{"compound": "monoclinic LaTaO4", "space_group": "P21/c", "system": "temperature: 600", "method": "PBEsol", "c-axis lattice thermal conductivity at 600 K (BTE, PBEsol) [W m-1 K-1]": 2.48}
{"compound": "Ca1 F1 S2 Sb1", "space_group": "No. 29", "method": "r2SCAN+rVV10", "calculated E_gap [eV]": 1.1}